DFT results

Li2CrVO4 [C2/m], start: r²SCAN by DFT (r2SCAN) -> r²SCAN bandgap before the G₀W₀ correction 0.54 eV
ZnNiMnO4 [Imma], start: r²SCAN by DFT (r2SCAN) -> r²SCAN bandgap before the G₀W₀ correction 0.35 eV
calcite-type FeBO3 [R-3c], start: r²SCAN by DFT (r2SCAN) -> r²SCAN bandgap before the G₀W₀ correction 1.75 eV
CsFeO2 [I-42d], start: r²SCAN by DFT (r2SCAN) -> r²SCAN bandgap before the G₀W₀ correction 2.83 eV
Cs2KFeF6 double perovskite, start: r²SCAN by DFT (r2SCAN) -> r²SCAN bandgap before the G₀W₀ correction 2.85 eV
CrAsO4 [I4_1md], start: r²SCAN by DFT (r2SCAN) -> r²SCAN bandgap before the G₀W₀ correction 0.45 eV
NiRh2O4 [Imma], start: r²SCAN by DFT (r2SCAN) -> r²SCAN bandgap before the G₀W₀ correction 0.75 eV
rock-salt MnO [Fm-3m] by DFT (r2SCAN) -> r²SCAN bandgap before the G₀W₀ correction 1.64 eV